DFT results

[r2SCAN+U] Rb2TlCo2F7 (space group No. 44): Co 3d orbital occupancy per atom = 7.1, Co 3d-band center vs. VBM (occupied states) = -2.13 eV, F 2p orbital occupancy per atom = 5.7, F 2p-band center vs. VBM (occupied states) = -3.35 eV
[r2SCAN+rVV10] Ca2AgSb (space group P4/mmm): Ag 4d orbital occupancy per atom = 9.9, silver 4d band centre (filled states only, Fermi level at zero) = -4.65 eV, Sb 5s orbital occupancy per atom = 1.8, antimony 5s band centre (filled states only, Fermi level at zero) = -9.09 eV, Sb 5p orbital occupancy per atom = 4.8, antimony 5p band centre (filled states only, Fermi level at zero) = -2.11 eV